[DFT-r2SCAN] NpFr₄F₁₀ (No. 87): shortest Np–F bond length = 2.12 Å, shortest Fr–F bond length = 2.85 Å
[r²SCAN+rVV10] TcTl₂Br₂F₄ (No. 12): effective mass m_n* for electrons 3° away from [101̄] = 2.1 m₀, effective electron mass at 26° to the ab-plane normal = 6.4 m₀, electron m* (∥ b) = 6.8 m₀
[DFT-r2SCAN] Rh₃B (No. 63): average imaginary part of the interband relative permittivity (800–2500 nm) = 67
[DFT-HSE06] AgYS₂ (No. 156): calculated bandgap energy = 3.14 eV
[DFT-r2SCAN] In₂AgMg₉ (No. 123): ε_2^inter(3 eV) = 5.6, ε_2^inter(5 eV) = 1.0
[DFT-r2SCAN] CaEu2TaO6 (P21/c): absolute value of the spin moment μ_S at the Eu site (SOC included) = 6.30 μB
[DFT-r2SCAN] TiLiCsF₆ (No. 60): shortest Ti–F bond length = 1.84 Å, shortest Li–F bond length = 1.88 Å, shortest Cs–F bond length = 2.97 Å
[DFT-r2SCAN] Al₂Pd₃La (No. 63): ħω_p = 3.80 eV, root-mean-square Fermi velocity = 4.64 ×10⁵ m/s, ρλ = 17.0 ×10⁻¹⁶ Ω m², plasma frequency along the direction where it is lowest = 2.99 eV, maximum plasma energy ħω_p = 4.26 eV, resistivity–mean free path product along the best axis = 14.2 ×10⁻¹⁶ Ω m²
[r²SCAN+U+rVV10] MoKH₂Br₈ (No. 2): shortest H–Br bond length = 1.46 Å, shortest Mo–Br bond length = 2.50 Å, shortest K–Br bond length = 3.28 Å
[DFT-r2SCAN] Al₂CaSe₂S₂ (No. 66): elastic tensor component C44 = 8.2 GPa, elastic tensor component C55 = 26.8 GPa, elastic tensor component C66 = 25.6 GPa
[r²SCAN shifted to the HSE06 gap] Cs3HoF6 (C2/m) (remark: 4f levels left out): threshold energy for direct absorption of 1 per micrometer = 8.36 eV, calculated absorption onset relative to the band gap = 0.22 eV, threshold energy for direct absorption of 10 per micrometer = 9.47 eV, linear absorption coefficient (direct transitions, 589 nm) = 0.00 per μm, limiting efficiency of a 0.5-micrometre-thick solar cell based on the direct absorption spectrum = 0.0 %
[DFT-r2SCAN] Au₂Mg₃Ba (No. 191): total DOS at the Fermi energy calculated with SOC = 0.49 per eV per atom
[DFT-r2SCAN] RbEuW2O8 (C2/c): absolute value of the spin moment μ_S at the Eu site (SOC included) = 5.91 μB
[DFT-r2SCAN] SrAu3Sn2 (C2/m): reflectance at 450 nm = 61 %, reflectance at 550 nm = 61 %, reflectance at 633 nm = 63 %, reflectance at 650 nm = 64 %
[DFT-HSE06] Gd₅O₁₀Te₂Br₃ (No. 12): calculated direct gap E_g^dir = 4.61 eV, calculated band gap with SOC = 4.53 eV
[r²SCAN+rVV10] bismuth selenide iodide (No. 62): V_zz(I) = -26.3 ×10²¹ V/m², EFG asymmetry parameter η at the I site = 0.62, I quadrupolar coupling constant C_Q (absolute value) = 438 MHz, highest nuclear quadrupole resonance frequency of iodine = 123 MHz
[r²SCAN+rVV10] C14H16F3NO2 (P-1): mean atomic volume = 8.8 Å^3/atom
[DFT-r2SCAN] Ta₂La₃As₂N₄ (No. 139): total DOS at the Fermi energy calculated with SOC = 0.14 per eV per atom
[DFT-r2SCAN] CaZr(AsO4)2 (I-4m2): bulk modulus divided by modulus of rigidity = 2.23, speed of longitudinal sound waves = 7.18 km/s, transverse speed of sound = 3.80 km/s, Debye sound velocity v_D = 4.25 km/s, Debye temperature = 547 K, κ_ph,min = 1.5 W/(m K)
[DFT-r2SCAN] magnesium monoxide (No. 166): bulk modulus divided by modulus of rigidity = 1.68, speed of longitudinal sound waves = 9.08 km/s, transverse speed of sound = 5.23 km/s, Debye sound velocity v_D = 5.81 km/s, Debye temperature = 820 K, κ_ph,min = 2.4 W/(m K); vs experiment: MgO (Fm-3m): Debye temperature = 942 K (298 K, from elastic constants, sound velocities); MgO (periclase, Fm-3m): transverse speed of sound = 6.01 km/s; MgO (rock salt, Fm-3m): longitudinal speed of sound = 9.71 km/s (polycrystal)
[DFT-r2SCAN] Nb₃Sr₂TlO₁₀ (No. 123): energy above the convex hull = 11 meV per atom, E_coh = 6.25 eV/atom, density = 5.80 g/cm³, SOC-corrected formation energy = -2.904 eV/atom
[r²SCAN+U] WMnLi₄O₆ (No. 5): saturation magnetisation μ_0M_s = 0.52 T
[r²SCAN+rVV10] CuTe2Cl (P21/c): occupation n_3p per Cl atom = 5.6, DOS-weighted average of E − E_VBM over occupied Cl 3p states = -3.58 eV
[DFT-r2SCAN] PtPd₁₄V (No. 123): V local moment = -1.71 μB, Pt local moment = 0.32 μB